First-principles data

Boron replacing gallium (BGa) in ZnInGaO₄ (IGZO) (R3m) (off-center boron in the +2 charge state, ordered host model) was studied in r2SCAN meta-GGA, where its B displacement from the ideal lattice site equals 0.51 Å.